{"compound": "Σ3 (112)[1-10] symmetric tilt CSL boundary in CsCl-type IrAl with Ir substituted by Ni", "system": "substitutional at the most open Ir site, one solute per 0.88 nm²", "method": "r2SCAN", "remark": "not checked against measurements", "segregation energy E_seg (zero: solute substituting in bulk IrAl, negative: bound) [eV]": 0.43}